Simulation summary

With r2SCAN+rVV10, we obtain for Ca2Rb2S6U in C2/m a formation energy of -1.83 eV atom⁻¹. Calculations on KHgPd2F8 in P-1 with DFT-r2SCAN yield a formation energy of -1.74 eV atom⁻¹.